Computed values

crystal	system	functional	remark	segregation energy from a substitutional site in bulk Mo (negative if bound) [eV]
Si at the coincidence interface of Mo(110) with Ti-terminated TiN(111)	substituting on the most compressed Mo site, one solute atom per 0.98 nm², matched at 14:13 surface cells, rotated by 0.8°, TiN strained by 0.2% and -2.7%	DFT-r2SCAN	not checked against measurements; an idealized interface, with no sites tried inside the TiN	0.10
S at the bcc Mo Σ3(110) twist grain boundary	substitutional at the most open Mo site, one solute per 0.84 nm²	DFT-r2SCAN	this method missed its lab check	-0.22